Calculated properties

formula; space group; case; method; remark; result
SrCuCo2F8 (010); Cmmm; 10.8 Å thick film; PBEsol+U; -; ionization potential 6.0 eV
ZrTiCu2Si4; P4mm; -; PBEsol; -; density of states within about 0.4 eV of the Fermi level 0.403 states/eV per atom
ZrWN2; P-6; -; LAK; -; calculated band gap 0.0 eV
magnesium boron nitride (Mg3BN3); P4/mmm; Mn-for-B substitution, 1/8 substitution; PBEsol; -; net spin moment of the cell 0.000 μB
PtB; P-3m1; (10-10) surface, 10.6 Å film; MS-B86bl; doubtful: it includes the strain energy of another functional's geometry; surface energy 1.6 J/m²
V2FePt6 (10-10); P-62m; 19.1 Å thick film; r²SCAN+rVV10; "not the ground state; doubtful: it includes the strain energy of another functional's geometry"; surface energy 2.5 J/m²
SrPdRuGe2; I-4m2; neutral vacancy on the Ge sublattice, 25-atom supercell; HSE06; -; density of states within about 0.4 eV of the Fermi level 0.351 states/eV per atom
Au3In3BiSb2 (11-20); P3m1; 4.6 Å thick film; HSE06; doubtful: it includes the strain energy of another functional's geometry; surface energy 0.4 J/m²
MnNi2 (001); I41/amd; 21.5 Å thick film; HSEsol; -; net moment 1.7 μB per atom
KCuTe (11-20); P-6m2; 11.0 Å thick film; PBEsol; -; surface energy 0.4 J/m²
Co2HfSi2; I4/mmm; Ti-for-Hf substitution, 1/5 substitution; r2SCAN; -; substitution energy 0.7 eV
Ca3LaAl8; R3m; -; r2SCAN; -; "lattice constant a 5.680 Å; lattice constant c 27.74 Å"
CsK2InBr4; I4/mmm; -; HSE06; -; bulk modulus 14 GPa
LaIrGe (001); P213; 12.9 Å thick film; PBEsol; -; density of states within about 0.2 eV of the Fermi level 0.545 states/eV per atom
sodium yttrium oxide (NaYO2); C2/c; neutral vacancy on the O sublattice (6-fold site), 32-atom supercell; PBE0; -; "calculated widest gap near the Fermi level 3.380 eV; calculated gap between filled and empty levels 2.670 eV"
L12 TaRh3; Pm-3m; (111) surface, 13.3 Å film; PET-OMAD-S (machine-learned potential); -; surface energy 2.4 J/m²